Calculated properties

CaUSi4 [I-4m2] | r2SCAN (remark: doubtful: it includes the strain energy of another functional's geometry) | energy relative to the ordered Pmma structure: -3.640 meV/atom
ordered Al0.5In0.5 [Amm2] | RPA@r²SCAN (remark: doubtful: it includes the strain energy of another functional's geometry) | energy relative to the ordered Pmma structure: 10.78 meV/atom
ZrTaV4 [I212121] | MS-B86bl (remark: doubtful: it includes the strain energy of another functional's geometry) | energy relative to the ordered Pmma structure: 0.885 meV/atom
Sc2CoNiZn2 [C2/m] | PET-OMat-S (machine-learned potential) | energy relative to the ordered Pmma structure: -4.039 meV/atom
Sr3Ca3Zn2 [Pmmm] | WC (remark: doubtful: it includes the strain energy of another functional's geometry) | energy relative to the ordered Pmma structure: 3.498 meV/atom